Calculated properties

Crystal; Symmetry; Functional; Result
Sc3Mg3Pt2Au; P-62m; r2SCAN; volume 19.2 Å3/atom
MgPbBaTe3; P2_1/m, #11; r²SCAN+rVV10; "per-atom electron population of the occupied Ba(5p) states 6.0; Ba 5p-band center vs. VBM (occupied states) -13.17 eV; per-atom electron population of the occupied Pb(6s) states 2.0; Pb 6s-band center vs. VBM (occupied states) -7.04 eV; per-atom electron population of the occupied Pb(6p) states 1.8; per-atom electron population of the occupied Te(5s) states 1.8"